Relaxed structures from a DFT study of an ordered monolayer of the phosphonic acid C6H2F5O3P (R-PO(OH)2 → RPO3H* + ½ H2, R = pentafluorophenyl) on bare Cu(100)

They can include metastable forms, forms that only their symmetry keeps from distorting, and reference structures, such as a clean host or a free molecule. Many lattices were held, and may come from another functional. Learned potentials proposed many of the starting structures, and made any amorphous part.

A slab (12 C, 32 Cu, 10 F, 2 H, 6 O and 2 P atoms), relaxed in rev-vdW-DF2 with the first 16 atoms held:
64
Lattice="5.035 0 0 0 10.07 0 0 0 30" pbc="T T F"
Cu 1.259 1.259 1
Cu 3.776 1.259 1
Cu 1.259 3.776 1
Cu 3.776 3.776 1
Cu 1.259 6.294 1
Cu 3.776 6.294 1
Cu 1.259 8.811 1
Cu 3.776 8.811 1
Cu 0 0 2.78
Cu 2.518 0 2.78
Cu 0 2.518 2.78
Cu 2.518 2.518 2.78
Cu 0 5.035 2.78
Cu 2.518 5.035 2.78
Cu 0 7.553 2.78
Cu 2.518 7.553 2.78
Cu 1.268 1.255 4.617
Cu 1.239 3.785 4.619
Cu 3.768 6.289 4.618
Cu 3.796 8.82 4.62
Cu 3.779 1.266 4.651
Cu 3.743 3.765 4.651
Cu 1.258 6.302 4.651
Cu 1.293 8.801 4.652
Cu 4.984 2.502 6.437
Cu 2.49 2.553 6.436
Cu 4.987 4.998 6.387
Cu 0.049 7.539 6.435
Cu 2.541 7.589 6.437
Cu 0.052 10.034 6.388
Cu 2.583 0.014 6.463
Cu 2.456 5.048 6.462
O 1.108 2.428 8.195
O 3.916 7.465 8.193
O 2.6 0.371 8.61
O 2.439 5.402 8.614
O 0.131 0.095 8.708
O 4.91 5.135 8.684
H 4.179 0.332 8.841
H 0.862 5.366 8.83
P 1.32 1.119 8.96
P 3.718 6.153 8.955
F 3.218 2.919 10.361
F 1.856 7.965 10.396
C 1.316 1.527 10.727
C 3.752 6.554 10.723
C 2.275 2.429 11.204
C 2.813 7.468 11.219
F 4.463 0.161 11.31
F 0.604 5.17 11.27
C 4.687 6.064 11.64
C 0.396 1.045 11.663
C 2.312 2.846 12.528
C 2.811 7.89 12.542
C 0.413 1.444 12.997
F 3.252 3.722 12.951
C 4.704 6.468 12.972
F 1.89 8.777 12.982
C 1.373 2.353 13.434
C 3.766 7.391 13.428
F 0.589 5.964 13.823
F 4.542 0.948 13.866
F 1.401 2.747 14.715
F 3.776 7.793 14.706

A slab (12 C, 32 Cu, 10 F, 2 H, 6 O and 2 P atoms), relaxed in rev-vdW-DF2 with the first 16 atoms held:
64
Lattice="-5.035 5.035 0 -5.035 -5.035 0 0 0 30" pbc="T T F"
Cu -3.776 -3.776 1
Cu -6.294 -1.259 1
Cu -3.776 -1.259 1
Cu -1.259 -1.259 1
Cu -6.294 1.259 1
Cu -3.776 1.259 1
Cu -1.259 1.259 1
Cu -3.776 3.776 1
Cu -5.035 -2.518 2.78
Cu -2.518 -2.518 2.78
Cu -7.553 0 2.78
Cu -5.035 0 2.78
Cu -2.518 0 2.78
Cu 0 0 2.78
Cu -5.035 2.518 2.78
Cu -2.518 2.518 2.78
Cu -3.771 -3.771 4.622
Cu -8.803 -1.261 4.614
Cu -3.773 -1.267 4.615
Cu -1.264 -1.251 4.639
Cu -6.301 -1.25 4.645
Cu -6.301 1.249 4.638
Cu -3.773 1.26 4.613
Cu -1.258 1.252 4.636
Cu -5.007 -2.485 6.387
Cu -7.577 -0.032 6.445
Cu -5.088 0.015 6.446
Cu -2.539 -0.034 6.419
Cu -5.007 2.549 6.37
Cu -7.511 -2.531 6.458
Cu -0.047 0.007 6.452
Cu -7.499 2.513 6.471
O -8.946 0.098 8.226
O -4.04 0.061 8.233
O -2.485 2.083 8.536
O -7.524 2.213 8.598
O -4.977 -2.652 8.704
H -5.951 -2.937 8.819
O -4.941 2.416 8.782
H -5.927 2.178 8.879
P -3.739 -3.614 8.97
P -3.763 1.37 8.965
F -1.542 -0.075 10.335
F -7.455 -0.882 10.417
C -3.634 1.001 10.737
C -8.733 1.104 10.758
C -2.512 0.306 11.204
F -4.876 -1.922 11.331
C -8.079 -0.029 11.257
F -5.745 1.972 11.327
C -4.245 -3.06 11.708
C -4.603 1.335 11.688
C -2.345 -0.022 12.546
C -8.007 -0.311 12.618
F -1.25 -0.692 12.967
C -4.462 1.019 13.037
C -4.171 -3.31 13.076
F -7.381 -1.425 13.056
C -3.323 0.346 13.471
C -8.571 0.572 13.535
F -5.422 1.358 13.922
F -4.721 -2.451 13.96
F -3.167 0.044 14.768
F -8.51 0.312 14.849

A slab (12 C, 32 Cu, 10 F, 2 H, 6 O and 2 P atoms), relaxed in rev-vdW-DF2 with the first 16 atoms held:
64
Lattice="5.035 0 0 0 10.07 0 0 0 30" pbc="T T F"
Cu 1.259 1.259 1
Cu 3.776 1.259 1
Cu 1.259 3.776 1
Cu 3.776 3.776 1
Cu 1.259 6.294 1
Cu 3.776 6.294 1
Cu 1.259 8.811 1
Cu 3.776 8.811 1
Cu 0 0 2.78
Cu 2.518 0 2.78
Cu 0 2.518 2.78
Cu 2.518 2.518 2.78
Cu 0 5.035 2.78
Cu 2.518 5.035 2.78
Cu 0 7.553 2.78
Cu 2.518 7.553 2.78
Cu 1.259 1.268 4.639
Cu 3.759 1.269 4.623
Cu 1.218 3.771 4.648
Cu 1.26 6.292 4.623
Cu 3.797 6.274 4.649
Cu 1.29 8.812 4.626
Cu 3.798 8.808 4.611
Cu 3.753 3.79 4.683
Cu 0.034 0.018 6.353
Cu 2.445 2.529 6.425
Cu 2.577 7.531 6.366
Cu 0.026 7.621 6.436
Cu 4.959 2.505 6.491
Cu 2.496 5.019 6.471
Cu 4.995 5.033 6.491
Cu 2.54 10.039 6.459
O 1.169 5.325 8.211
O 4.795 1.795 8.543
O 0.203 7.741 8.468
O 3.024 9.957 8.509
O 2.364 2.344 8.738
O 2.687 7.237 8.674
H 1.394 2.076 8.852
P 1.196 6.693 8.904
H 2.865 8.206 8.868
P 3.48 1.231 9.059
F 2.921 4.874 10.545
C 1.077 6.389 10.688
C 3.542 1.11 10.869
F 1.653 9.707 10.893
F 0.358 2.624 11.094
F 4.277 7.894 11.066
C 1.964 5.482 11.285
C 0.137 6.991 11.531
C 2.63 0.301 11.561
C 4.482 1.791 11.652
C 1.919 5.179 12.641
C 2.662 0.145 12.942
C 0.073 6.702 12.892
C 4.535 1.653 13.037
F 2.801 4.307 13.18
C 0.964 5.791 13.453
F 1.76 9.423 13.562
C 3.626 0.821 13.688
F 4.185 7.31 13.672
F 0.426 2.327 13.753
F 0.912 5.512 14.764
F 3.673 0.681 15.019

A slab (12 C, 40 Cu, 10 F, 2 H, 6 O and 2 P atoms), relaxed in rev-vdW-DF2 with the first 20 atoms held:
72
Lattice="5.035 0 0 0 12.5875 0 0 0 30" pbc="T T F"
Cu 1.259 1.259 1
Cu 3.776 1.259 1
Cu 1.259 3.776 1
Cu 3.776 3.776 1
Cu 1.259 6.294 1
Cu 3.776 6.294 1
Cu 1.259 8.811 1
Cu 3.776 8.811 1
Cu 1.259 11.329 1
Cu 3.776 11.329 1
Cu 0 0 2.78
Cu 2.518 0 2.78
Cu 0 2.518 2.78
Cu 2.518 2.518 2.78
Cu 0 5.035 2.78
Cu 2.518 5.035 2.78
Cu 0 7.553 2.78
Cu 2.518 7.553 2.78
Cu 0 10.07 2.78
Cu 2.518 10.07 2.78
Cu 1.248 1.262 4.6
Cu 3.771 1.281 4.627
Cu 1.261 3.778 4.618
Cu 3.772 3.771 4.65
Cu 1.27 6.304 4.649
Cu 3.766 6.286 4.616
Cu 3.777 8.818 4.625
Cu 1.262 11.318 4.617
Cu 3.796 11.314 4.612
Cu 1.254 8.808 4.65
Cu 2.529 0.002 6.374
Cu 2.486 2.469 6.425
Cu 0.028 5.057 6.376
Cu 5.01 7.542 6.42
Cu 2.463 7.556 6.443
Cu 2.546 10.126 6.396
Cu 0.002 12.582 6.372
Cu 4.976 2.495 6.452
Cu 2.556 5.023 6.463
Cu 0.049 10.102 6.486
O 1.004 2.595 8.227
O 3.597 7.623 8.184
O 2.555 4.626 8.57
O 0.052 9.677 8.614
O 0.096 4.957 8.756
O 2.62 9.938 8.785
H 4.149 4.705 8.857
H 1.64 9.675 8.883
P 1.272 3.907 8.966
P 3.825 8.911 8.976
F 3.224 2.11 10.262
F 1.908 7.093 10.419
C 1.343 3.497 10.729
C 3.84 8.465 10.734
C 2.321 2.588 11.152
C 2.883 7.57 11.23
F 0.703 9.827 11.283
F 4.507 4.844 11.396
C 0.458 3.962 11.704
C 4.774 8.953 11.655
C 2.416 2.154 12.47
C 2.867 7.159 12.557
F 3.375 1.281 12.844
C 0.531 3.549 13.032
F 1.926 6.293 12.999
C 4.774 8.559 12.992
C 1.511 2.637 13.417
C 3.82 7.652 13.445
F 0.665 9.042 13.846
F 4.689 4.025 13.941
F 1.588 2.226 14.692
F 3.817 7.258 14.727

A slab (12 C, 40 Cu, 10 F, 2 H, 6 O and 2 P atoms), relaxed in rev-vdW-DF2 with the first 20 atoms held:
72
Lattice="2.5175 12.5875 0 -5.035 0 0 0 0 30" pbc="T T F"
Cu -3.776 1.259 1
Cu -1.259 1.259 1
Cu -3.776 3.776 1
Cu -1.259 3.776 1
Cu -1.259 6.294 1
Cu 1.259 6.294 1
Cu -1.259 8.811 1
Cu 1.259 8.811 1
Cu -1.259 11.329 1
Cu 1.259 11.329 1
Cu -2.518 0 2.78
Cu 0 0 2.78
Cu -2.518 2.518 2.78
Cu 0 2.518 2.78
Cu -2.517 5.035 2.78
Cu 0 5.035 2.78
Cu -2.518 7.553 2.78
Cu 0 7.553 2.78
Cu -2.518 10.07 2.78
Cu 0 10.07 2.78
Cu -1.259 1.255 4.631
Cu -3.779 3.754 4.635
Cu -1.254 3.771 4.608
Cu -1.28 6.307 4.627
Cu 1.254 6.309 4.614
Cu -1.258 8.806 4.634
Cu -1.243 11.337 4.63
Cu -3.773 1.263 4.66
Cu 1.265 8.817 4.663
Cu 1.252 11.317 4.662
Cu -2.498 2.569 6.425
Cu -2.53 5.038 6.383
Cu -0.004 5.035 6.376
Cu -0.027 7.5 6.405
Cu -2.49 10.075 6.437
Cu 2.502 12.561 6.393
Cu -2.54 0.021 6.481
Cu 0.042 2.539 6.477
Cu -2.565 7.518 6.494
Cu 0.056 10.069 6.461
O -1.071 9.972 8.201
O -0.915 2.435 8.291
O -2.506 0.417 8.572
O -2.557 7.914 8.625
O -0.051 0.047 8.763
O -0.09 7.653 8.783
H -4.106 0.302 8.866
H 0.891 7.914 8.889
P -1.214 1.113 8.991
P -1.294 8.679 8.987
F -3.178 2.862 10.337
F 0.638 10.474 10.422
C -1.299 9.112 10.747
C -1.287 1.476 10.764
C -2.266 2.372 11.211
C -0.335 10 11.239
F -3.198 7.752 11.3
F -4.439 0.127 11.393
C -0.395 0.995 11.724
C -2.231 8.625 11.67
C -2.354 2.778 12.537
C -0.311 10.411 12.566
F -3.314 3.641 12.932
C -2.226 9.02 13.006
F 0.634 11.271 13.005
C -0.463 1.379 13.06
C -1.446 2.276 13.471
C -1.266 9.924 13.456
F -3.153 8.546 13.864
F -4.615 0.886 13.954
F -1.258 10.321 14.737
F -1.523 2.653 14.756

A slab (12 C, 40 Cu, 10 F, 2 H, 6 O and 2 P atoms), relaxed in rev-vdW-DF2 with the first 20 atoms held:
72
Lattice="7.5525 5.035 0 -5.035 5.035 0 0 0 30" pbc="T T F"
Cu -1.259 1.259 1
Cu 1.259 1.259 1
Cu -3.776 3.776 1
Cu -1.259 3.776 1
Cu 1.259 3.776 1
Cu 3.776 3.776 1
Cu -1.259 6.294 1
Cu 1.259 6.294 1
Cu 3.776 6.294 1
Cu 1.259 8.811 1
Cu 0 0 2.78
Cu -2.518 2.518 2.78
Cu 0 2.518 2.78
Cu 2.517 2.518 2.78
Cu -2.518 5.035 2.78
Cu 0 5.035 2.78
Cu 2.518 5.035 2.78
Cu 5.035 5.035 2.78
Cu 0 7.553 2.78
Cu 2.517 7.553 2.78
Cu 1.267 1.264 4.589
Cu -3.761 3.779 4.598
Cu -1.269 3.787 4.605
Cu 1.309 3.777 4.637
Cu -1.248 6.31 4.629
Cu 1.27 6.289 4.625
Cu 3.78 6.281 4.628
Cu 6.259 6.293 4.613
Cu 1.208 8.807 4.631
Cu 3.78 3.757 4.68
Cu 0.001 2.499 6.347
Cu 7.521 5.054 6.344
Cu 2.514 7.617 6.343
Cu -2.492 2.535 6.432
Cu -2.546 5.035 6.393
Cu 0.035 4.967 6.364
Cu 2.489 2.55 6.489
Cu 5.056 4.991 6.5
Cu 2.519 5.075 6.498
Cu 0.032 7.495 6.521
O -2.463 6.167 8.137
O 3.713 5.321 8.287
O 0.038 6.629 8.524
O 4.854 7.639 8.454
H -1.672 3.743 9.011
P -1.235 5.944 9.028
P 3.846 6.643 9.045
H 1.573 6.93 9.055
O -0.928 4.404 9.211
O 2.466 7.393 9.186
F 1.193 2.259 10.184
F 5.108 4.092 10.36
C 4.479 6.375 10.725
C -1.621 6.53 10.698
C 2.19 2.064 11.071
C 5.092 5.19 11.146
F -3.514 3.634 11.231
F 0.545 5.828 11.403
C 4.55 7.468 11.599
C -0.665 6.359 11.707
C 1.936 2.443 12.39
C 5.734 5.094 12.381
F 0.745 2.984 12.726
C 5.181 7.397 12.836
F 1.288 8.973 12.756
C -0.899 6.716 13.03
C 5.776 6.198 13.23
C 2.907 2.25 13.37
F -2.307 3.444 13.637
F 0.038 6.523 13.976
F 6.399 6.113 14.416
F 2.661 2.608 14.641

A slab (6 C, 24 Cu, 5 F, 1 H, 3 O and 1 P atoms), relaxed in rev-vdW-DF2 with the first 12 atoms held:
40
Lattice="-5.035 5.035 0 -2.5175 -5.035 0 0 0 30" pbc="T T F"
Cu -3.776 -1.259 1
Cu -1.259 -1.259 1
Cu -6.294 1.259 1
Cu -3.776 1.259 1
Cu -1.259 1.259 1
Cu -3.776 3.776 1
Cu -2.518 -2.517 2.78
Cu -5.035 0 2.78
Cu -2.518 0 2.78
Cu 0 0 2.78
Cu -5.035 2.518 2.78
Cu -2.518 2.518 2.78
Cu -6.292 -1.257 4.637
Cu -3.806 -1.254 4.62
Cu -1.227 -1.261 4.621
Cu -6.282 1.26 4.63
Cu -3.788 1.261 4.631
Cu -1.261 1.261 4.622
Cu -2.546 -2.474 6.381
Cu -4.976 -0.019 6.447
Cu -2.491 -0.037 6.382
Cu -5.094 2.539 6.449
Cu -2.551 -4.961 6.451
Cu -2.488 2.449 6.458
O -6.205 0.056 8.175
O -3.881 2.501 8.189
P -6.302 -1.231 8.978
F -3.086 -3.788 9.706
O -5.037 -1.283 9.951
C -5.23 3.929 10.083
H -4.829 -2.19 10.265
C -0.881 0.086 10.336
F -5.049 1.616 10.645
C -5.649 2.811 10.818
C -1.898 0.168 11.28
F -2.479 1.367 11.541
C -1.636 -2.164 11.76
C -2.288 -0.957 11.996
F -1.998 -3.268 12.449
F -3.268 -0.878 12.911

A slab (6 C, 24 Cu, 5 F, 1 H, 3 O and 1 P atoms), relaxed in rev-vdW-DF2 with the first 12 atoms held:
40
Lattice="2.5175 7.5525 0 -5.035 0 0 0 0 30" pbc="T T F"
Cu -3.776 1.259 1
Cu -1.259 1.259 1
Cu -1.259 3.776 1
Cu 1.259 3.776 1
Cu -1.259 6.294 1
Cu 1.259 6.294 1
Cu -2.518 0 2.78
Cu 0 0 2.78
Cu -2.518 2.518 2.78
Cu 0 2.518 2.78
Cu -2.517 5.035 2.78
Cu 0 5.035 2.78
Cu -3.776 1.273 4.631
Cu -1.243 1.275 4.622
Cu -1.256 3.773 4.648
Cu -1.268 6.286 4.611
Cu 1.253 6.264 4.643
Cu 1.256 3.779 4.672
Cu -0.007 0.002 6.388
Cu -2.492 2.47 6.413
Cu 0.004 7.551 6.375
Cu 0.045 2.492 6.5
Cu -2.565 5.053 6.47
Cu -0.017 5.073 6.455
O -1.408 4.954 8.221
O 0.046 2.875 8.651
O -2.423 2.638 8.768
H -3.405 2.894 8.889
P -1.213 3.652 8.999
F -3.163 5.453 10.379
C -1.248 4.079 10.76
C -2.22 4.974 11.225
F 0.627 2.708 11.361
C -0.348 3.581 11.708
C -2.286 5.379 12.554
C -0.394 3.968 13.046
F 1.792 6.235 12.967
C -1.365 4.873 13.471
F 0.505 3.487 13.928
F -1.417 5.252 14.756

A slab (6 C, 24 Cu, 5 F, 1 H, 3 O and 1 P atoms), relaxed in rev-vdW-DF2 with the first 12 atoms held:
40
Lattice="5.035 0 0 0 7.5525 0 0 0 30" pbc="T T F"
Cu 1.259 1.259 1
Cu 3.776 1.259 1
Cu 1.259 3.776 1
Cu 3.776 3.776 1
Cu 1.259 6.294 1
Cu 3.776 6.294 1
Cu 0 0 2.78
Cu 2.518 0 2.78
Cu 0 2.518 2.78
Cu 2.518 2.518 2.78
Cu 0 5.035 2.78
Cu 2.518 5.035 2.78
Cu 1.275 1.273 4.628
Cu 3.779 1.275 4.614
Cu 1.265 3.772 4.641
Cu 1.249 6.288 4.606
Cu 3.767 6.269 4.637
Cu 3.774 3.78 4.667
Cu 2.519 0.016 6.38
Cu 0.031 2.462 6.41
Cu 5.027 7.544 6.377
Cu 2.568 2.501 6.492
Cu 4.987 5.043 6.459
Cu 2.499 5.086 6.451
O 1.109 4.961 8.208
O 2.568 2.884 8.638
O 0.098 2.645 8.761
H 4.152 2.901 8.879
P 1.309 3.66 8.988
F 4.405 5.468 10.378
C 1.283 4.087 10.748
C 0.316 4.985 11.219
F 3.16 2.714 11.339
C 2.187 3.587 11.691
C 0.258 5.39 12.548
C 2.146 3.971 13.03
F 4.343 6.252 12.964
C 1.18 4.878 13.46
F 3.046 3.484 13.909
F 1.135 5.256 14.746

A slab (6 C, 24 Cu, 5 F, 1 H, 3 O and 1 P atoms), relaxed in rev-vdW-DF2 with the first 12 atoms held:
40
Lattice="5.035 0 0 0 7.5525 0 0 0 30" pbc="T T F"
Cu 1.259 1.259 1
Cu 3.776 1.259 1
Cu 1.259 3.776 1
Cu 3.776 3.776 1
Cu 1.259 6.294 1
Cu 3.776 6.294 1
Cu 0 0 2.78
Cu 2.518 0 2.78
Cu 0 2.518 2.78
Cu 2.518 2.518 2.78
Cu 0 5.035 2.78
Cu 2.518 5.035 2.78
Cu 1.268 1.252 4.635
Cu 3.778 1.25 4.639
Cu 1.238 3.76 4.618
Cu 3.777 3.764 4.619
Cu 1.272 6.32 4.639
Cu 3.777 6.317 4.636
Cu 2.498 2.538 6.371
Cu 2.501 5.002 6.393
Cu 5.033 5.048 6.38
Cu 0.048 7.53 6.429
Cu 5.012 2.582 6.491
Cu 2.538 7.505 6.537
O 5.014 1.298 8.117
O 2.756 0.104 8.573
P 3.979 0.783 9.129
F 4.087 5.232 9.051
C 4.989 5.817 9.885
O 3.5 1.967 10.078
F 0.921 3.661 10.102
C 4.939 7.183 10.17
H 4.224 2.584 10.323
C 0.908 4.972 10.436
C 0.826 0.089 11.118
C 1.832 5.47 11.348
F 0.839 1.391 11.483
C 1.776 6.814 11.709
F 2.763 4.658 11.886
F 2.654 7.303 12.61
